Computed values

formula & space group & case & theory & result \\
\hline
ordered In$_{0.5}$Al$_{0.5}$P$_{0.5}$Sb$_{0.5}$ & Pmm2, no. 25 & +1.5% biaxial strain in the (010) plane & r²SCAN & lattice constant a 4.275 Å; cell parameter along the b axis 4.247 Å; cell length c 6.131 Å; mass density 4.394 g/cm^3; avg. NN distance r$_{NN}$ 2.550 Å; minimum first-shell distance around In 2.603 Å \\
PdNi$_{2}$ & I4/mmm, no. 139 & no spin & GGA-PBE & lattice constant a 2.675 Å; cell length c 10.39 Å; mass density 9.997 g/cm^3; avg. NN distance r$_{NN}$ 2.502 Å \\